At the HSE06 hybrid DFT level, Cd₅Se₃Te₂ (R3m) (-1.5% uniaxial strain along [0001]) shows an a-axis lattice constant of 4.482 angstrom, a length of lattice vector c of 53.88 angstrom, a ρ_calc of 5.601 g cm⁻³, a mean nearest-neighbour distance of 2.686 angstrom, a shortest Se–neighbor distance in the first coordination shell of 2.644 angstrom and a distance from selenium to the furthest atom in its first coordination sphere of 2.700 angstrom. At the HSE06 hybrid DFT level, CaCrOTe (Pmn21) shows a computed VBM–CBM gap of 0.00 eV. At the GFN1-xTB (tight binding) level, InAl5P6 (R3) shows a bulk modulus B of 69 GPa. According to MACE-MPA-0 (machine-learned potential), Ag2ZnPbTe4 (I-42m) has a lowest zone-center optical phonon frequency (negative if imaginary) of 30.48 cm^-1. At the DD-RSH-CAM level, MgHgS₂ (R-3m) (+1% biaxial strain in the (0001) plane) shows a computed direct band gap of 3.546 eV. At the vdW-DF-cx level, Mg₄ZnCd₃In₄ (P-43m) (remark: doubtful: it includes the strain energy of another functional's geometry) shows a heat of formation of 0.02 eV/atom. According to PBEsol+DMFT, SrMnGe (P4/nmm) (+2% uniaxial strain along [001], other dimensions held) has a maximum dynamically screened moment of a d shell in the paramagnetic state of 2.585 μB and a max. d-shell μ_inst of 3.016 μB. At the PBEsol+DMFT level, MnSi2 (P6422) (on the lattice of VSi2) shows a maximum dynamically screened moment of a d shell in the paramagnetic state of 0.874 μB, a max. d-shell μ_inst of 2.056 μB and a ratio of the quasiparticle effective mass to the band mass of 2.016. At the DFT (PBEsol) level, NiSbSe (Pmn2₁) shows a DOS within ~0.2 eV of EF of 0.561 states/eV per atom, a Voigt–Reuss–Hill shear modulus of 44.07 GPa, a Hill-averaged Young's modulus of 115.9 GPa, an orientationally averaged unscreened plasma frequency of 4.293 eV, a direction-averaged ρλ of 13.17 10⁻¹⁶ Ω m² and a νH of 0.315. At the MS2 level, NiAgIn (F-43m) shows a heat of formation of 0.15 eV/atom. According to HSEsol+SOC, IrPb (Cmcm) has a computed VBM–CBM gap of 0.00 eV. At the DFT (PBEsol) level, TiCuZn (P4mm) (on the lattice of TiRhZn) shows a DOS within ~0.2 eV of EF of 0.854 states/eV per atom, a spin polarization near EF of 3.37 %, a largest local spin magnetic moment μ_spin of 0.471 μB, an orientationally averaged unscreened plasma frequency of 3.922 eV, an unscreened plasma energy in the basal plane of 4.109 eV and a Drude plasma frequency for light polarized along c of 3.521 eV. According to PET-MAD-S 1.6 (machine-learned potential), AgPtSb (F-43m) has a bulk modulus B of 129 GPa. At the PET-OMat-S (machine-learned potential) level, Mg₃RhCu₂ (P-3m1) (remark: without LO-TO splitting) shows a highest Γ-point phonon frequency of 289 cm^-1. According to AM05, MgYScNi₂ (I-4m2) (remark: doubtful: it includes the strain energy of another functional's geometry) has a heat of formation of -0.22 eV/atom. At the PET-OMat-S (machine-learned potential) level, Mg₂Zn₂S₃Se (P3m1) shows a heat of formation of -1.08 eV/atom. According to r2SCAN meta-GGA, RbInC2O6 (R-3) has an electron effective mass m* of 0.85 mₑ. At the DFT (PBEsol) level, Mg₂Zn₃S₂Te₃ (R3m) (remark: without LO-TO splitting) shows a highest Γ-point phonon frequency of 354 cm^-1. At the HSE06 hybrid DFT level, NiNb (P2₁/m) (on the lattice of NiHf) shows a computed VBM–CBM gap of 0.00 eV. According to PET-MAD-S 1.6 (machine-learned potential), LiAlTe2 (I4/mcm) has an average volume per atom of 27.4 A^3/atom. According to DFT-LDA, rock-salt SnP (Fm-3m) has a DOS within ~0.2 eV of EF of 0.305 states/eV per atom and a mean magnitude of the group velocity on the Fermi surface of 14.48 10⁵ m/s. At the PET-OMat-S (machine-learned potential) level, FeMo₅Ge₂ (P-4m2) shows a bulk modulus B of 220 GPa. According to RPA@r2SCAN, ScCoAl₂ (P4/mmm) (remark: doubtful: the cell and its end members may not have kept one structure) has an excess enthalpy over a mechanical mixture of Pm-3m ScAl and Pm-3m CoAl of 173.9 meV per atom. At the DFT (PBEsol) level, ScGaN₂ (Pmn2₁) shows a heat of formation of -1.09 eV/atom. According to DFT (PBEsol), LaInF6 (Fm-3m) has an average volume per atom of 21.2 A^3/atom. According to LDA+SOC, gallium (Ga) (Cmcm) (at 9 GPa) has a computed VBM–CBM gap of 0.00 eV. In the lab, Ga (phase not stated) at ambient pressure shows a band gap of 0 eV (a metal, no gap). According to PET-MAD-S 1.6 (machine-learned potential), ScTlGeCl₆ (P312) has a bulk modulus B of 18 GPa. At the HSE06 hybrid DFT level, GeHgSe₂ (R3m) (on the lattice of SnHgSe2) shows a computed direct band gap of 0.878 eV. According to SG4, V₄Ru₆ZnIn (I4/mmm) has a DOS within ~0.4 eV of EF of 0.813 states/eV per atom and an excess enthalpy over a mechanical mixture of P4/mmm V₂Ru₃Zn and P4/mmm V₂Ru₃In of 2.782 meV per atom. At the DFT (PBEsol) level, TaNbNi (Ima2) shows a lowest zone-center optical phonon frequency (negative if imaginary) of 81.22 cm^-1, an electron-phonon mass enhancement parameter λ of 0.740 and an electronic mean free path ℓ at 300 K of 1.805 nm. At the PET-OMAD-S (machine-learned potential) level, Zr₃WSi₂ (Fmm2) shows a bulk modulus B of 145 GPa. At the HISS level, CdZn₂Se₃ (P3m1) (at 4.5 GPa) (remark: without LO-TO splitting) shows a highest Γ-point phonon frequency of 255 cm^-1.